DFT results

YPtAl (Pnma), r2SCAN structure, axes b < a < c
functional: LAK
ballistic conductance per area (across the (001) plane): 0.315 ×10¹⁵ S/m²
ballistic conductance per area (across the (100) plane): 0.391 ×10¹⁵ S/m²
ballistic conductance per area (across the (010) plane): 0.414 ×10¹⁵ S/m²
ballistic conductance per area (across the (110) plane): 0.427 ×10¹⁵ S/m²
ballistic conductance per area (across the (101) plane): 0.390 ×10¹⁵ S/m²
ballistic conductance per area (across the (011) plane): 0.399 ×10¹⁵ S/m²

BaPdSb2 (Cmcm), r2SCAN structure, axes a < c < b
functional: r²SCAN + spin-orbit coupling
remark: without dispersion, so weakly bound layers or chains may lie too far apart
ballistic conductance per area (across the (111) plane): 0.294 ×10¹⁵ S/m²

LuGe2 (Cmcm)
functional: HSE06
remark: not checked against measurements
ballistic conductance per area (across the (001) plane): 0.718 ×10¹⁵ S/m²
ballistic conductance per area (across the (100) plane): 0.610 ×10¹⁵ S/m²
ballistic conductance per area (across the (010) plane): 0.387 ×10¹⁵ S/m²
ballistic conductance per area (across the (110) plane): 0.603 ×10¹⁵ S/m²
ballistic conductance per area (across the (101) plane): 0.642 ×10¹⁵ S/m²
ballistic conductance per area (across the (011) plane): 0.708 ×10¹⁵ S/m²

HfOsSi (Ima2), r2SCAN structure, axes c < a < b
functional: LAK
ballistic conductance per area (across the (111) plane): 0.241 ×10¹⁵ S/m²

1T-Nb2CS2, r2SCAN structure
functional: r²SCAN + spin-orbit coupling
remark: without dispersion, so weakly bound layers or chains may lie too far apart
ballistic conductance per area (across the (0001) plane): 0.0811 ×10¹⁵ S/m²
ballistic conductance per area (across the (10-10) plane): 0.468 ×10¹⁵ S/m²
ballistic conductance per area (across the (11-20) plane): 0.477 ×10¹⁵ S/m²
ballistic conductance per area (across the (10-11) plane): 0.448 ×10¹⁵ S/m²

Ti6Ge5 (Ibam), r2SCAN structure, axes c < a < b
functional: r²SCAN + spin-orbit coupling
ballistic conductance per area (across the (111) plane): 0.403 ×10¹⁵ S/m²

scandium digermanide (ScGe2) (Cmcm)
functional: HSE06
remark: not checked against measurements
ballistic conductance per area (across the (001) plane): 0.709 ×10¹⁵ S/m²
ballistic conductance per area (across the (100) plane): 0.595 ×10¹⁵ S/m²
ballistic conductance per area (across the (010) plane): 0.437 ×10¹⁵ S/m²
ballistic conductance per area (across the (110) plane): 0.589 ×10¹⁵ S/m²
ballistic conductance per area (across the (101) plane): 0.633 ×10¹⁵ S/m²
ballistic conductance per area (across the (011) plane): 0.704 ×10¹⁵ S/m²

Y2CuGe6 (Amm2), r2SCAN structure, axes b < a < c
functional: LAK
ballistic conductance per area (across the (111) plane): 0.300 ×10¹⁵ S/m²